We ran r²SCAN+rVV10 on Cs3Ag2Hg7 (I4/mmm) and found that its density is 7.68 g/cm³, its energy above competing phases is 114 meV/atom, its cohesive energy is 1.27 eV/atom and its states at Fermi level is 0.57 per eV per atom.

When Bi2GeTe4 (R-3m) is calculated with r²SCAN+rVV10, the density is 7.31 g/cm³, the energy above competing phases is 22 meV/atom and the cohesive energy is 2.93 eV/atom. Experimentally, it has a density of 7.54 g/cm³ (hexagonal).

When SbSe2 (R-3m) is calculated with r²SCAN+D4, the density is 5.88 g/cm³, the energy above competing phases is 48 meV/atom and the states at Fermi level is 0.43 per eV per atom.

We ran PBEsol on spiroffite-type Co2Te3O8 and found that its density is 5.78 g/cm³ and its energy above competing phases is 115 meV/atom.